DFT results

Within r²SCAN, AgCdRhCl₆ [P-31c] is found to have an electron eff. mass (ab plane) of 3.6 m_0 and a me*[001] of 1.4 m_0.
SrFe₃Cr₉O₁₉ [P6₃/mmc] was studied in r2SCAN+U, where its electron eff. mass (ab plane) equals 3.8 m_0.
Y₃Si₂O₆Cl₅ [C2/m] was studied in r²SCAN, where its effective mass of electrons along the crystallographic b axis equals 0.72 m_0, its electron effective mass along a direction 2° from [100] equals 5.2 m_0 and its me* (2° from c*) equals 13 m_0.
Within r2SCAN+rVV10, Cd₃PCl₃ [Pnma] is found to have an effective electron mass in the a direction of 0.26 m_0, an effective mass of electrons along the crystallographic b axis of 0.26 m_0 and a me*[001] of 0.27 m_0.
Cs₂Sc₂TeSe₃ [P3m1] was studied in r2SCAN+rVV10, where its electron eff. mass (ab plane) equals 0.58 m_0 and its me*[001] equals 0.91 m_0.
Within r2SCAN+rVV10, anti-Ruddlesden-Popper Ca₄Sb₂O is found to have an electron eff. mass (ab plane) of 0.19 m_0 and a me*[001] of 1.1 m_0.
FrK₂TaTe₄ [I-42m] was studied in r2SCAN+rVV10, where its electron eff. mass (ab plane) equals 1.0 m_0 and its me*[001] equals 0.64 m_0.
Within r2SCAN+rVV10, ytterbium dibromide (YbBr₂) [Pbcn] is found to have a me*[001] of 0.30 m_0, an effective mass of electrons along the crystallographic b axis of 0.30 m_0 and an effective electron mass in the a direction of 0.32 m_0.
Within r2SCAN+rVV10, C8H10F3N3O3 [P-1] is found to have an electron effective mass along a direction 5° from [100] of 3.3 m_0, an effective electron mass along a direction 9° from [010] of 8.6 m_0 and a me* (8° from c*) of 48 m_0.
Within r²SCAN, Na2WTe4O12 [C2/c] is found to have an effective mass of electrons along the crystallographic b axis of 2.1 m_0, a me* (11° from c*) of 2.6 m_0 and an electron effective mass along a direction 11° from [100] of 6.3 m_0.
Within r2SCAN+U+rVV10, Mg2VBr6 [P-31m] is found to have an electron eff. mass (ab plane) of 6.6 m_0 and a me*[001] of 4.2 m_0.
LaIrO₃ [Pnma] was studied in r²SCAN, where its effective electron mass in the a direction equals 1.9 m_0, its me*[001] equals 2.0 m_0 and its effective mass of electrons along the crystallographic b axis equals 36 m_0.